DFT results

## (010) PbSi₂Ge₃ surface (Imm2, No. 44), 6.1 Å thick layer
PBEsol results
average DOS within approximately ±0.2 eV of the Fermi level: 0.265 states/eV per atom

## CrV₄Ta (F-43m, No. 216)
PBE results
cell parameter a: 6.989 Å

## Al₂GaInP₃As (Cm, No. 8)
GW (G0W0@PBE) results
calculated band-gap energy: 1.78 eV

## Rh₃LaB₂ (P6/mmm, No. 191)
optB88-vdW results
average DOS within approximately ±0.4 eV of the Fermi level: 0.457 states/eV per atom

## MoSSe (P-6m2), neutral Mo-on-S antisite, 24-atom cell
PBE+D2 results
calculated E_LUMO − E_HOMO: 0.098 eV

## Ni2O3 (R-3c), (0001) surface, 4.4 Å film
HSE06 results
largest atomic spin magnetic moment: 1.554 μ_B

## CuAl (P-6m2, No. 187)
PBEsol results
average DOS within approximately ±0.2 eV of the Fermi level: 0.244 states/eV per atom
average electron speed at the Fermi level: 8.226 10⁵ m/s

## Al₂GaInO₆ (R3, No. 146)
SevenNet-l3i5 (machine-learned potential) results
incompressibility: 193 GPa

## wurtzite InSb (P63mc), (11-20) surface, 9.4 Å film
MS2 results
remark: doubtful: it includes the strain energy of another functional's geometry
E_surf: 0.40 J m⁻²

## VNb₃C₂N₂ (P-6m2, No. 187)
PBE results
average DOS within approximately ±0.4 eV of the Fermi level: 0.477 states/eV per atom

## Si₂GeSn (P3m1, No. 156)
PBE results
volume per atom: 24.7 A^3/atom

## PtNiAl2 (I4/mmm), Au substituting for Pt, 1 in 8
MACE-MPA-0 (machine-learned potential) results
substitution energy E_sub: 1.53 eV